DFT results

When CaZn (Pm-3m) is calculated with PET-OMat-S (machine-learned potential) (remark: without LO-TO splitting), the highest phonon wavenumber at q = 0 (without LO–TO splitting) is 154 1/cm.
We ran optB88-vdW on Ag2CdZrSe2Te2 (Fmm2) and found that its calculated lowest direct bandgap is 0.699 eV.
When MgCdSTe (P3m1) ([0001] axis strained uniaxially by +1%) is calculated with HSE06, the atomic volume is 29.2 Å^3/atom.
We ran SG4 on BaAu (P63/mmc) and found that its lowest zone-center optical phonon frequency (negative if imaginary) is 48.65 1/cm.
We ran PET-MAD-S 1.6 (machine-learned potential) on Zn5S2Se3 (Imm2) and found that its lowest zone-center optical phonon frequency (negative if imaginary) is 56.88 1/cm.
When Zn6GeO8 (Fm-3m) is calculated with rigid-ion Morse (force field), the atomic volume is 9.7 Å^3/atom.
When RaTiO3 (Pm-3m) is calculated with PBEsol (remark: doubtful: two programs disagree under PBEsol), the formation energy from the elements is -3.09 eV/atom.
When HfIrAuIn (F-43m) is calculated with PBEsol, the atomic volume is 17.8 Å^3/atom.
We ran PET-OMat-S (machine-learned potential) on Ti3PtCo2 (P4/mmm) and found that its formation energy from the elements is -0.55 eV/atom.
When CaSn2Br6 (R-3m) is calculated with rVV10, the atomic volume is 33.6 Å^3/atom.
We ran r2SCAN on In3AlSb4 (R3m) and found that its formation energy from the elements is -0.24 eV/atom.
When MgYAu2Zn2 (P-3m1) is calculated with PET-OMat-S (machine-learned potential), the lowest zone-center optical phonon frequency (negative if imaginary) is 58.81 1/cm.
When Ge3Si (R3m) is calculated with r2SCAN, the formation energy from the elements is 0.01 eV/atom.
We ran HSE06+D3(BJ) on HfSn3S3Se5 (P3m1) and found that its atomic volume is 23.4 Å^3/atom.
We ran PET-OMat-S (machine-learned potential) on Au2Ga (P63/mmc) and found that its formation energy from the elements is -0.15 eV/atom.
When L12 TiRh3 ([001] axis strained uniaxially by -1.5%) is calculated with WC, the electronic density of states near the Fermi level (within about 0.2 eV) is 0.928 states/eV per atom and the average vF is 4.034 10⁵ m/s.
We ran r2SCAN on Sr2ZnO2Cl2 (I4/mmm) and found that its mh* (harmonic average over directions) is 0.726 m₀.
We ran LDA on 3R-MoSe2 ([1-100] axis strained uniaxially by +1.5%) and found that its atomic volume is 19.8 Å^3/atom.
When CaTl2Cl4 (C2/m) is calculated with r2SCAN (remark: without LO-TO splitting), the highest phonon wavenumber at q = 0 (without LO–TO splitting) is 238 1/cm.
When Tl2TiBr6 (C2/m) is calculated with HSE06, the atomic volume is 32.8 Å^3/atom.
When CaPtGeSi2 (I4mm) is calculated with HSE06, the atomic volume is 18.3 Å^3/atom.
We ran GFN1-xTB (tight binding) on Al5P4Sb (I-4) and found that its C44 is 44.44 GPa, its maximum phonon frequency at Γ (simulation cell) is 413.8 1/cm, its ν_VRH is 0.287, its Vickers hardness (empirical model) is 5.123 GPa, its aggregate compressional wave velocity VP is 6.267 km/s and its polycrystalline shear wave velocity is 3.425 km/s.
When Cu2MgGeS2Te2 (Fmm2) is calculated with HSE06, the calculated lowest direct bandgap is 1.105 eV.
When Sr2AuO2I (R-3m) is calculated with PBEsol, the ε(0) is 8.8.